diffusion of the interstitial H along the coincidence interface of Al-terminated θ-CuAl2(001) with two sheets of graphene (coincidence lattice of 3:20 surface meshes, azimuthal rotation 15°, graphene strained by 3.5% and -0.4%) was studied in RPBE+D4 (remark: the same calculation in r2SCAN missed its lab check; an idealized interface; its electronic state is unsure; its dispersion energy is unsure), where its defect segregation energy with respect to bulk CuAl2 (negative = bound) equals -0.47 eV. A substitutional silicon impurity at the germanium site (SiGe) in alpha-quartz GeO2 (charge 0, C2 symmetry, local vibrational mode: the 3rd highest of 10) was studied in HSE06 at r2SCAN's lattice (remark: its lab check passed, but had no case like this; may lie within the host's longitudinal optical band), where its harmonic vibrational frequency equals 1041 1/cm. t-phase ZrO2 (P42/nmc) with 12.5% Sc (cation-site basis) and 3.12% compensating O vacancies (O-site basis) (Zr28Sc4O62 SQS supercell, one configuration, matched to the polar phase's (001) plane at +2% biaxial strain, own lowest-energy orientation) was studied in LDA (remark: the same calculation in r2SCAN+rVV10 missed its lab check; the polar phase is strongly distorted; the tetragonal cell is distorted, and is tetragonal only on average), where its energy referenced to the polar Pca21 film equals -25.7 meV per formula unit. A Ga atom (bonded to 5 O; to 4 O without the defect; 3.34 Å from the defect) at an O vacancy (charge +2; the missing O was bonded to 3 Ga; nearest metals Ga at 1.8 Å, Ga at 2.0 Å, Ga at 2.3 Å, Ga at 2.5 Å and Ga at 3.2 Å) in amorphous In-Ga oxide (In:Ga = 1:5) was studied in HSE06 on r2SCAN geometries (remark: such values missed their lab check; a learned potential made the glass; includes a lasting rearrangement of the glass), where its ⁷¹Ga QCC (C_Q) equals 26.0 MHz.